## the reaction SiH4* → SiH3* + H* on Si-terminated tetragonal WSi2(112) precovered with 16.9 F per nm², 1.24 nm² cell
RPBE//rev-vdW-DF2 results
remark: the layer has a lower arrangement that the search missed; the surface itself rearranges; the layer rearranges into a higher form than its reference, and a lower one may exist; may include a further rebuilding of the surface
energy of the transition state relative to the gas-phase reactant: 2.47 eV
energy of the transition state less that on the clean surface, both relative to the gas: 1.77 eV